PW91 gives cubic ZrSi (space group Fm-3m) a density of electronic states g(E) within roughly 0.2 eV on either side of the Fermi level of 0.249 states/eV per atom, a Fermi velocity averaged over the Fermi surface of 4.400 10⁵ m/s, a G_VRH of 47.37 GPa, a Young's modulus E in the Hill approximation of 125.0 GPa, a second-order elastic constant C11 of 271.0 GPa and a second-order elastic constant C12 of 37.44 GPa. PBE+D3 gives a sheet of CdSnS3 (remark: doubtful) a workfunction of 6.56 eV. DFT-PBE gives zinc-blende CdTe (space group F-43m) ([110] axis strained uniaxially by -2.4%) a CBM effective mass of 0.06 m0. In experiments on unstrained CdTe (F-43m), the electron mass is 0.0963 m_e (polaron mass, at resonance energy 1.28 meV, cyclotron resonance). PET-OMat-S (machine-learned potential) gives trigonal Mg3Zn3TeS2Se3 (space group P31m) a second-order elastic constant C44 of 16.66 GPa, a polycrystalline Poisson's ratio ν (Hill average) of 0.324, a polycrystalline P-wave velocity of 4.467 km/s, a speed of sound (shear waves, polycrystal) of 2.277 km/s and a Debye temperature (elastic) of 259.8 K. DFT-PBE gives monoclinic YScLa2O6 (space group P21/c) (remark: doubtful: it includes the strain energy of another functional's geometry) a formation enthalpy of -3.48 eV per atom. PET-OMat-S (machine-learned potential) gives L10 NiFe (space group P4/mmm) a relative energy vs. the P4mm polymorph of -27.33 meV atom⁻¹. rev-vdW-DF2 gives trigonal PbZnNCl (space group P3m1) a cell parameter a of 3.587 angstrom, a c lattice constant of 8.165 angstrom, a mass per unit volume of 5.879 g/cm³, a mean nearest-neighbour distance of 2.126 angstrom, a shortest Cl nearest-neighbour distance of 2.448 angstrom and a largest Cl–ligand distance in the first coordination shell of 2.448 angstrom. DFT-PBEsol predicts that L12 NbCo3 (space group Pm-3m) (-1% equibiaxial strain in (001)) has a mean atomic volume of 11.4 Å³/atom. WC predicts that PbCd3Se2Te2 (space group Pm) (remark: doubtful: it includes the strain energy of another functional's geometry) has a formation enthalpy of -0.36 eV per atom. DFT-PBEsol predicts that rhombohedral Na2HCl (space group R-3m) (+2% equibiaxial strain in (0001)) (remark: without LO-TO splitting) has a maximum zone-center phonon frequency (no LO-TO splitting) of 639 1/cm. PBE+D3(BJ) predicts that rhombohedral Bi2Se3 (space group R-3m) (-0.8% biaxial strain in the (0001) plane) has a cell parameter a of 4.112 angstrom, a c lattice constant of 28.66 angstrom, a mass per unit volume of 7.773 g/cm³, a mean nearest-neighbour distance of 2.899 angstrom, a shortest Se nearest-neighbour distance of 2.858 angstrom and a largest Se–ligand distance in the first coordination shell of 3.063 angstrom. When unstrained Bi2Se3 (paraguanajuatite, R-3m) is measured, the density is 7.68 g/cm³ (single crystal). When unstrained Bi2Se3 (tetradymite, R-3m) is measured, a = 4.143, c = 28.676 Å (298 K). DFT-PBEsol predicts that cubic Cu2O (space group Pn-3m) (+1.5% equibiaxial strain in (001)) has a strain energy Es of 0.719 meV atom⁻¹ and an average in-plane stress (tensile positive) of 0.649 GPa.